Calculated properties

Formula	Space group	Theory	Result
monoclinic ULa₂Rb₂Se₆	C2/m	r²SCAN+rVV10	unsigned on-site spin magnetic moment (U, w/ SOC) 1.86 Bohr magnetons
cubic InIrNiHf	F4̄3m	r²SCAN	unsigned on-site spin magnetic moment (Ni, w/ SOC) 0.58 Bohr magnetons